Calculated properties

BaNiAl₄ (Cmcm) by DFT-r2SCAN => mean Ba Bader volume 24.4 Å3, mean Ni Bader volume 27.3 Å3, mean Al Bader volume 17.3 Å3
Y₄MgGa₁₂ (Im3̄m) by DFT-r2SCAN => Drude plasma frequency 4.17 eV, RMS Fermi velocity 5.53 ×10⁵ m/s, ρ0λ product 17.9 ×10⁻¹⁶ Ω m²